DFT results

1. SrO in P63/mmc: r2SCAN formation enthalpy -2.95 eV atom⁻¹; vs measured: SrO (NaCl type, Fm-3m): formation enthalpy = -592 kJ/mol, or -3.068 eV/atom (298 K)